Simulation summary

## AlVHfC [#164], P-3m1 order with 25% unlike pairs
MACE-MPA-0 (machine-learned potential) results
energy per atom referenced to the P$\bar{3}$m1-ordered phase with 0% unlike pairs: -6.324 meV/atom